With Boltzmann equation in PET-MAD, on a structure that the potential relaxed and DFT didn't, with Al's mass set to 114.8, we obtain for AgZn2AlTe4 (Pmn2_1) (temperature: 300, mass of: Al, mass: 114.8) an average κ_L at 300 K (MLIP, BTE, one element's mass modified) of 5.32 W/(m·K), a lattice thermal conductivity along the most conductive direction at 300 K from the Boltzmann transport equation (machine-learned potential, atomic mass of one element changed) of 5.68 W/(m·K), a smallest principal value of the MLIP-based BTE lattice thermal conductivity tensor at 300 K with the mass of one element artificially altered of 5.01 W/(m·K), a ratio of maximum to minimum directional lattice thermal conductivity at 300 K from the Boltzmann transport equation with a machine learning potential and a modified atomic mass for one element of 1.14, an average κ_L at 300 K without isotope scattering (MLIP, BTE, one element's mass altered) of 5.38 W/(m·K) and a mean frequency-normalised phonon broadening at 300 K from Boltzmann transport using an ML force field with one element's atomic mass artificially changed of 1.3 %.

With Boltzmann equation in PET-MAD, on a structure that the potential relaxed and DFT didn't, with Al's mass set to 103, we obtain for AlBO3 (R-3c) (temperature: 300, grain: 20, mass of: Al, mass: 103.0) an average κ_L at 300 K (MLIP, BTE, one element's mass modified) of 22.37 W/(m·K), a lattice thermal conductivity along the most conductive direction at 300 K from the Boltzmann transport equation (machine-learned potential, atomic mass of one element changed) of 22.50 W/(m·K), a smallest principal value of the MLIP-based BTE lattice thermal conductivity tensor at 300 K with the mass of one element artificially altered of 22.12 W/(m·K), a ratio of maximum to minimum directional lattice thermal conductivity at 300 K from the Boltzmann transport equation with a machine learning potential and a modified atomic mass for one element of 1.02, an average κ_L at 300 K without isotope scattering (MLIP, BTE, one element's mass altered) of 22.69 W/(m·K) and a mean frequency-normalised phonon broadening at 300 K from Boltzmann transport using an ML force field with one element's atomic mass artificially changed of 0.9 %.

Calculations on K2TaSbO6 (Fm-3m) (temperature: 300, grain: 20, mass of: K, mass: 137.3) with Boltzmann equation in PET-MAD, on a structure that the potential relaxed and DFT didn't, with K's mass set to 137.3 yield an average κ_L at 300 K (MLIP, BTE, one element's mass modified) of 17.10 W/(m·K), a lattice thermal conductivity along the most conductive direction at 300 K from the Boltzmann transport equation (machine-learned potential, atomic mass of one element changed) of 17.10 W/(m·K), a smallest principal value of the MLIP-based BTE lattice thermal conductivity tensor at 300 K with the mass of one element artificially altered of 17.10 W/(m·K), a ratio of maximum to minimum directional lattice thermal conductivity at 300 K from the Boltzmann transport equation with a machine learning potential and a modified atomic mass for one element of 1.00, an average κ_L at 300 K without isotope scattering (MLIP, BTE, one element's mass altered) of 17.21 W/(m·K) and a mean frequency-normalised phonon broadening at 300 K from Boltzmann transport using an ML force field with one element's atomic mass artificially changed of 1.3 %.

With Boltzmann equation in PET-MAD, on a structure that the potential relaxed and DFT didn't, with Lu's mass set to 45, we obtain for TlLu2Ga3O9 (P6_3cm) (temperature: 300, mass of: Lu, mass: 45.0) an average κ_L at 300 K (MLIP, BTE, one element's mass modified) of 7.94 W/(m·K), a lattice thermal conductivity along the most conductive direction at 300 K from the Boltzmann transport equation (machine-learned potential, atomic mass of one element changed) of 10.17 W/(m·K), a smallest principal value of the MLIP-based BTE lattice thermal conductivity tensor at 300 K with the mass of one element artificially altered of 6.83 W/(m·K), a ratio of maximum to minimum directional lattice thermal conductivity at 300 K from the Boltzmann transport equation with a machine learning potential and a modified atomic mass for one element of 1.49, an average κ_L at 300 K without isotope scattering (MLIP, BTE, one element's mass altered) of 8.04 W/(m·K) and a mean frequency-normalised phonon broadening at 300 K from Boltzmann transport using an ML force field with one element's atomic mass artificially changed of 2.3 %.